compound & symmetry & case & functional & remark & ²⁷Al isotropic hyperfine coupling constant [MHz] & ²⁷Al anisotropic hyperfine constant b (A∥ = a + 2b) [MHz] \\
\hline
wurtzite aluminum nitride & - & Ca-Ca pair (Ca_Al–Ca_Al), charge 0, spin 1, about C1 symmetry, nucleus: Al with 4 N at 1.86 to 1.90 Å, 3.81 Å from the atom with the most spin & HSE06 & the isotropic part lacks core polarization & -13.4 & 0.36 \\
α-alumina & R3̄c, No. 167 & Cr at the Al position, charge -2, spin 5/2, about C3 symmetry, nucleus: Al with 6 O at 1.78 to 2.00 Å, 3.85 Å from the atom with the most spin, mean of 3 alike & r2SCAN on HSE06 geometries & the isotropic part lacks core polarization & 1.65 & 0.33 \\